{"compound": "MnFe2Co", "space_group": "C2/m", "system": "-1.2% uniaxial strain along [100]", "method": "DFT-PBE", "V/N [A^3/atom]": 11.3}